DFT results

HSE06-D3(BJ)//r²SCAN+rVV10 run on amorphous HfO2 surface with an OH density of 6.7 nm⁻², reaction O-H* + SiMe3Cl → O-SiMe3* + HCl (SiMe3Cl = chlorotrimethylsilane), 1.19 nm² supercell (remark: r2SCAN+rVV10 missed its lab check on barriers; a lower path may exist; one patch of a glass that a learned potential made) finished: activation barrier relative to the adsorbed state = 0.98 eV, transition-state level, with the zero of energy at the separated reactants = -0.05 eV
RPBE//r²SCAN+rVV10 run on Re(0001) with 3.8 Cl per nm² on its terrace, etch step *ReO3 + *Cl → ReO3Cl(g) (the Re is an adatom, and takes Cl from the terrace), 1.05 nm² cell (remark: not checked against measurements; a higher saddle may lie on the way; other bonds change too) finished: energy barrier = 1.79 eV, reverse barrier from the adsorbed products = 1.50 eV, max_(i<j) (Ej − Ei) along the reaction path, including desorption = 2.17 eV
RPBE//r²SCAN+rVV10 run on silicon (100)-(2×1) with a single hydrogen on each dimer atom, etch step (*Si)SiCl3 + HCl(g) → *SiH + SiCl4(g) (HCl breaking the last Si-Si back bond; once the site has reacted with 2 HCl), 1.18 nm² surface cell (remark: r2SCAN+rVV10 missed its lab check on barriers; a lower path may exist; other bonds change too) finished: Ea from the adsorbed state = 2.53 eV, relative energy of the transition state, with the separated reactants as zero = 2.59 eV, reverse barrier from the adsorbed products = 2.42 eV
rev-vdW-DF2//r²SCAN+rVV10 run on clean Rh(111), reaction MoCl5 → MoCl4* + Cl* (dissociative adsorption), 0.99 nm² surface cell (remark: r2SCAN+rVV10 missed its lab check on barriers; its electronic state is in doubt; r2SCAN+rVV10's magnetism here may be an artefact) finished: Ea from the adsorbed state = 0.15 eV, ΔE‡ measured from the infinitely separated reactants = -4.17 eV, barrier for the reverse reaction = 0.35 eV
HSE06-D3(BJ)//r²SCAN+rVV10 run on Si0.5Ge0.5(100) surface with OH on the Si atom and H on the Ge atom of every dimer, on alternating sides of the dimer row, etch step (*Ge)2(*GeH)Si(OH) + HF(g) + H2O(g) → (*Ge)2(*GeH)SiF + H2O(g) + H2O(g) (HF replacing OH, with H2O as the proton's relay), at the Si atom initially bonded to one O (1.66 Å) and three Ge (2.39, 2.39, 2.46 Å), 1.66 Å bond cleaved, 1.22 nm² surface cell (remark: r2SCAN+rVV10 missed its lab check on barriers; one random arrangement of the alloy; the saddle covers only part of the step) finished: Ea (from the adsorbed state) = 0.67 eV, transition-state energy minus the sum of the isolated reactant energies = -0.52 eV, reverse barrier from the adsorbed products = 0.55 eV, ΔE_overall (maximum of later-state minus earlier-state energy, incl. desorption) = 0.86 eV
HSE06-D3(BJ)//r²SCAN+rVV10 run on α-cristobalite SiO2(101) with single silanols (one OH per surface Si) at 4.9 per nm², reaction O-HfCl3* + H2S → O-HfCl2(SH)* + HCl (co-reactant's ligand exchange; following O-H* + HfCl4 → O-HfCl3* + HCl; the grafted Hf is bonded to one O and one OH of the surface), 1.63 nm² surface cell (remark: r2SCAN+rVV10 missed its lab check on barriers; a higher saddle may lie on the way; a lower path may exist; the saddle covers only part of the step; the saddle may be that of another motion) finished: Ea from the adsorbed state = 0.96 eV, ΔE‡ measured from the infinitely separated reactants = 0.43 eV, reverse barrier from the adsorbed products = 0.05 eV, ΔE‡_overall, largest rise from any state to a subsequent one, desorption step included = 1.12 eV
optB88-vdW//r²SCAN+rVV10 run on model native oxide of Cu: Cu2O(100), bridging OH coverage 5.6 per nm², reaction O-H* + MoCp2H2 → O-MoH2(C5H5)* + CpH (with that O pulled off the surface; MoCp2H2 = bis(cyclopentadienyl)dihydridomolybdenum), 1.43 nm² supercell (remark: r2SCAN+rVV10 missed its lab check on barriers) finished: activation barrier relative to the adsorbed state = 1.85 eV, transition-state level, with the zero of energy at the separated reactants = 0.78 eV
RPBE//r²SCAN+rVV10 run on amorphous Si3N4 with 4.3 NH2 and 4.3 NH per nm², etch step (*N)3SiF + HF(g) + H2O(g) → (*N)2SiF2 + *NH + H2O(g) (HF breaking the Si-N back bond, with H2O as the proton's relay), site with one Si atom initially bonded to one F (1.59 Å) and three N (1.73, 1.76, 1.78 Å), 1.16 nm² surface cell (remark: r2SCAN+rVV10 missed its lab check on barriers; its edge-sharing tetrahedra may be unusually reactive; one patch of a glass that a learned potential made; one site of one small amorphous model; the surface is metastable, as it has a lower form) finished: Ea from the adsorbed state = 1.32 eV, relative energy of the transition state, with the separated reactants as zero = 0.48 eV
optB88-vdW//r²SCAN+rVV10 run on clean Ge(100)-p(2×2) with buckled dimers, reaction PH3 → PH2* + H*, 1.28 nm² supercell (remark: r2SCAN+rVV10 missed its lab check on barriers; a lower path may exist) finished: activation barrier relative to the adsorbed state = 0.68 eV, transition-state level, with the zero of energy at the separated reactants = -0.16 eV
RPBE//r²SCAN+rVV10 run on bare TiN(100) surface, reaction HexSH → C6H13S* + H* (by S-H scission, on the surface's metal atoms; HexSH = hexanethiol), 1.16 nm² supercell (remark: r2SCAN+rVV10 missed its lab check on barriers; a structure isn't fully relaxed; crowded by its periodic images) finished: activation barrier relative to the adsorbed state = 0.79 eV, transition-state level, with the zero of energy at the separated reactants = 1.10 eV
RPBE//r²SCAN+rVV10 run on hydroxylated α-Al2O3(0001) with 15.3 bridging OH/nm², reaction O-H* + O-SiCl3* → (O)2SiCl2* + HCl (later ligand exchange; following O-H* + SiCl4 → O-SiCl3* + HCl; the grafted Si is bonded to one O of the surface), 1.37 nm² surface cell (remark: r2SCAN+rVV10 missed its lab check on barriers) finished: activation energy Ea = 0.88 eV, reverse barrier from the adsorbed products = 0.45 eV, ΔE‡_overall, largest rise from any state to a subsequent one, desorption step included = 0.88 eV
rev-vdW-DF2//r²SCAN+rVV10 run on H-covered pseudomorphic Si0.75Ge0.25(001)-2×1 with the in-plane lattice of Si, film strain −1.0%, reaction H* + H* → H2(g) (recombinative desorption) at neighbouring atoms of two dimers in one row (Si-H and Si-H), 2.36 nm² surface cell (remark: r2SCAN+rVV10 missed its lab check on barriers; one random arrangement of the alloy) finished: activation energy Ea = 2.10 eV, reverse barrier from the adsorbed products = -0.09 eV, ΔE‡_overall, largest rise from any state to a subsequent one, desorption step included = 2.27 eV
r²SCAN+rVV10 run on bare Cu(111), reaction H2 → H* + H*, 0.88 nm² cell (remark: this method missed its lab check on barriers) finished: activation barrier relative to the adsorbed state = 0.37 eV, transition-state level, with the zero of energy at the separated reactants = 0.33 eV
r²SCAN+rVV10 run on clean monoclinic ZrO2(-111) surface, etch step HF(g) → F (on 1 Zr) + H (on 1 O) (HF splitting its H-F bond, starting over Zr and O), 1.33 nm² surface cell (remark: not checked against measurements; no saddle was found; the barrier from the intact adsorbed state is unknown) finished: activation energy from the initial state = 0.00 eV
ωB97M-V//r²SCAN+rVV10 run on hydroxylated MgO(111), with 13.1 bridging OH per nm², reaction O-H* + Hf(NMe2)4 → O-Hf(NMe2)3* + HNMe2 (first ligand exchange), 0.91 nm² cell (remark: r2SCAN+rVV10 missed its lab check on barriers; crowded by its periodic images) finished: Ea from the adsorbed state = 0.44 eV, ΔE‡ measured from the infinitely separated reactants = -0.67 eV, reverse barrier from the adsorbed products = 1.43 eV
r²SCAN+rVV10 run on bare Mo(110), reaction Ru(chd)(CO)3 → Ru(CO)3* + chd* (Ru(chd)(CO)3 = tricarbonyl(1,3-cyclohexadiene)ruthenium), 1.12 nm² cell (remark: this method missed its lab check on barriers; from a constrained structure, not a true saddle) finished: activation barrier relative to the adsorbed state = 0.94 eV, transition-state level, with the zero of energy at the separated reactants = -4.68 eV